With optB88-vdW//rev-vdW-DF2, we obtain for the reaction MoCp(CO)* → Mo(CO)* + (Cp)* on Mo(111) (remark: the same calculation in rev-vdW-DF2 missed its lab check) an E_a from the adsorbed reactant of 0.76 eV. With r2SCAN+rVV10//rev-vdW-DF2, we obtain for the H-transfer step from adsorbed CH₃CH(CH₃)NC(CH₃)NC(CH₃)CH₃ to the Cu(111) surface, CH₃CH(CH₃)NC(CH₃)NC(CH₃)CH₃* → CH₃CH(CH₃)NC(CH₃)NC(CH₂)CH₃* + H* (remark: the same calculation in rev-vdW-DF2 missed its lab check) an E_a from the adsorbed reactant of 0.70 eV and an apparent activation barrier, referenced to the gas-phase reactant of -0.83 eV. With rev-vdW-DF2, we obtain for the formation of Al(Me-amd)(CH₃)* and CH₃* from Al(Me-amd)(CH₃)₂* at the Al/Ir-terminated (110) surface of IrAl (Me-amd: N,N'-dimethylacetamidinate) (remark: this method missed its lab check; the barrier may be too low, as DFT didn't follow the whole path) an E_a from the adsorbed reactant of 0.39 eV and an apparent activation barrier, referenced to the gas-phase reactant of -1.59 eV. Calculations on the H-transfer step from adsorbed CHCH₂CHC to the Ru(0001) surface, CHCH₂CHC* → CCH₂CHC* + H* with optB88-vdW//rev-vdW-DF2 (remark: the same calculation in rev-vdW-DF2 missed its lab check) yield an E_a from the adsorbed reactant of 0.25 eV. With RPBE//rev-vdW-DF2, we obtain for the reaction Ti(N(CH3)2)2(NH3)* → Ti(N(CH3)2)2(NH2)* + H* on N/Ti-terminated TiN(100) (remark: the barrier may be too low, as DFT didn't follow the whole path) an E_a from the adsorbed reactant of 0.46 eV. Calculations on NH₂NH* → NH₂* + NH* on W(110) with r2SCAN+rVV10//rev-vdW-DF2 (remark: the same calculation in rev-vdW-DF2 missed its lab check) yield an E_a from the adsorbed reactant of 0.45 eV. With r2SCAN+rVV10//rev-vdW-DF2, we obtain for the reaction NbCp(CO)4* → Nb(CO)4* + (Cp)* on Si-terminated NbSi2(10-12) (remark: the same calculation in rev-vdW-DF2 missed its lab check; the barrier may be far too high, as the path may not begin at the reactant's lowest pose) an E_a from the adsorbed reactant of 1.23 eV and an apparent activation barrier, referenced to the gas-phase reactant of -0.51 eV. Calculations on the H-transfer step from adsorbed CCHCHCHC to the Rh(211) surface, CCHCHCHC* → CCHCHCC* + H* with RPBE//rev-vdW-DF2 yield an E_a from the adsorbed reactant of 1.13 eV.